With WC, we obtain for the (11-20) facet of Cd2MgSe2Te in No. 156 (6.6 Å film) a calculated direct gap E_g,dir of 1.914 eV.
With DFT-LDA, we obtain for neutral Te_{S} (next to 3 Hf) in HfS2SnTe2 in No. 156 (24-atom cell, from the pure elements) (remark: doubtful: it includes the strain energy of another functional's geometry) a formation enthalpy of 1.19 eV.
Calculations on the (100) facet of CoGe in No. 62 (5.4 Å film) with BEEF-vdW yield a net magnetization of 0.57 Bohr magnetons per atom.
Calculations on Li3Tl2Br5 in C2/m with HSE06 hybrid DFT yield a calculated band gap of 4.00 eV.